## reaction Mo(PhEt)2* → Mo(cyclo[C(CHCH3)CHCHCHCHCH])(PhEt)* + H* on Mo(110) precovered with 4.6 O per nm², 1.75 nm² cell, PhEt: ethylbenzene
harmonic transition-state theory on rev-vdW-DF2 results
remark: this method missed its lab check on clean surfaces' barriers; may be too fast, as any rise to the separated fragments isn't counted
log10 of the forward rate constant in s⁻¹ (200 °C): 11.7
log10 of the forward rate constant in s⁻¹ (300 °C): 11.9
log10 of the forward rate constant in s⁻¹ (400 °C): 12.1

## cyclo[C(CH2CH2)CHCHCHCH]_ads → cyclo[C(CHCH2)CHCHCHCH]_ads + H_ads at the ruthenium (10-11) surface
harmonic transition-state theory on optB88-vdW//rev-vdW-DF2 results
remark: the same calculation in rev-vdW-DF2 missed its lab check on barriers
log10 of the forward rate constant in s⁻¹ (200 °C): 11.2
log10 of the forward rate constant in s⁻¹ (300 °C): 11.5
log10 of the forward rate constant in s⁻¹ (400 °C): 11.8
log10 of the backward rate constant in s⁻¹ (300 °C, per site at unit coverages): 4.1

## the reaction CHC* → CH* + C* on Si-terminated hexagonal MoSi2(10-11)
harmonic transition-state theory on optB88-vdW//rev-vdW-DF2 results
remark: the same calculation in rev-vdW-DF2 missed its lab check on barriers
log10 of the forward rate constant in s⁻¹ (200 °C): -7.4
log10 of the forward rate constant in s⁻¹ (300 °C): -3.8
log10 of the forward rate constant in s⁻¹ (400 °C): -1.2
log10 of the backward rate constant in s⁻¹ (300 °C, per site at unit coverages): -1.8

## elementary step RhCl(CO)2* + O* ⟶ RhCl(CO)* + CO2* on O-precovered Rh(111) at 9.9 O per nm², lateral cell area: 1.01 nm²
harmonic transition-state theory on r2SCAN+rVV10//rev-vdW-DF2 results
remark: the same calculation in rev-vdW-DF2 missed its lab check on clean surfaces' barriers; the layer rearranges into a higher form than its reference, and a lower one may exist; the search may have missed a lower arrangement of the layer; the barrier may be too low, as DFT didn't follow the whole path; DFT didn't follow the whole path; the slab's lower magnetic state isn't used; may be too fast, as any rise to the separated fragments isn't counted
log10 of the forward rate constant in s⁻¹ (200 °C, per site at unit coverages): 0.4
log10 of the forward rate constant in s⁻¹ (300 °C, per site at unit coverages): 2.7
log10 of the forward rate constant in s⁻¹ (400 °C, per site at unit coverages): 4.2

## the reaction IrF* → Ir* + F* on Ir(211) precovered with 5.5 H per nm², 1.09 nm² cell
harmonic transition-state theory on r2SCAN+rVV10//rev-vdW-DF2 results
remark: the same calculation in rev-vdW-DF2 missed its lab check on clean surfaces' barriers
log10 of the forward rate constant in s⁻¹ (200 °C): 1.4
log10 of the forward rate constant in s⁻¹ (300 °C): 3.3
log10 of the forward rate constant in s⁻¹ (400 °C): 4.6
log10 of the backward rate constant in s⁻¹ (300 °C, per site at unit coverages): 10.9

## cleavage of chlorine from surface-bound SiCl2, with SiCl and Cl both staying adsorbed, on C54-TiSi2(111) terminated by silicon
harmonic transition-state theory on rev-vdW-DF2 results
remark: this method missed its lab check on barriers; the saddle has no imaginary mode on a rigid slab; the surface itself rearranges
log10 of the forward rate constant in s⁻¹ (200 °C): 7.1
log10 of the forward rate constant in s⁻¹ (300 °C): 8.0
log10 of the forward rate constant in s⁻¹ (400 °C): 8.6
log10 of the backward rate constant in s⁻¹ (300 °C, per site at unit coverages): 9.2
log10 of the reaction probability per collision from the gas (300 °C): 0.0